Calculated properties

| Formula | System | Theory | Decadic logarithm of the forward rate coefficient in s⁻¹ at 200 °C | Decadic logarithm of the forward rate coefficient in s⁻¹ at 300 °C | Decadic logarithm of the forward rate coefficient in s⁻¹ at 400 °C | 300 °C reverse rate constant per site at unit coverages, log10(k/s⁻¹) |
|---|---|---|---|---|---|---|
| O loss from CH3C(O)2CHC(CH3)O* to give acac* + O* on Ir(100) | acac: acetylacetonate | harmonic transition-state theory on RPBE//rev-vdW-DF2 | 12.5 | 12.7 | 12.8 | 6.7 |